First-principles data

crystal & case & method & E$_{vac}$ − E$_F$ [eV] \\
\hline
B2 W$_{0.5}$Mo$_{0.5}$ & (110) surface, slab thickness = 13.3 Å & DFT (PBE) & 4.67 \\